Computed values

formula	symmetry	case	theory	remark	result
Rh₃NiGa₂	P4/mmm	Sn-for-Ga substitution (SnGa), 1 in 8	PBEsol	-	a 3.022 Å; lattice constant c 8.712 Å; mean distance between the dopant and its 14 nearest neighbours 2.805 Å; volume change per atom 2.006 %
LaTeO₄F	C2/m	-	HSE06	-	shortest interatomic distance 1.789 Å
V₂Pd₃	P2₁/m	-	HSE06	-	volume per atom 14.0 Å^3/atom
SnTe₂	P3̄m1	(0001)-oriented surface, 5.7 Å film	PBEsol	doubtful	N(E) within ~0.2 eV of E_F 0.489 states/eV per atom